{"formula": "(112̄0) Mo₃TiHf₂C₆ surface", "sg": "P6₃/mcm, hexagonal", "xc": "DFT-r2SCAN", "WF [eV]": 3.73}
{"formula": "NiAs-type NiBi", "sg": "P63/mmc", "case": "(10-11) surface, no spin", "xc": "DFT-r2SCAN", "WF [eV]": 4.34}
{"formula": "(001) Al₄Mn₄Ge surface", "sg": "P4/nmm, tetragonal", "xc": "DFT-r2SCAN", "WF [eV]": 4.73}
{"formula": "Ti2TaGa2C2", "sg": "P-3m1", "case": "(01-12) surface", "xc": "DFT-r2SCAN", "WF [eV]": 3.92}
{"formula": "Pt3B", "sg": "P6322", "case": "(10-11) surface", "xc": "DFT-r2SCAN", "WF [eV]": 5.39}
{"formula": "(0001) Pb₂Hf₂Y₂C₃ surface", "sg": "P3̄m1, trigonal", "xc": "DFT-r2SCAN", "WF [eV]": 4.58}
{"formula": "(111) full-Heusler SnHfPd₂ surface", "xc": "DFT-PBEsol", "WF [eV]": 4.73}
{"formula": "(100) NiTe₃ surface", "sg": "C2/m, monoclinic", "case": "spin polarization neglected", "xc": "r2SCAN+rVV10", "WF [eV]": 4.76}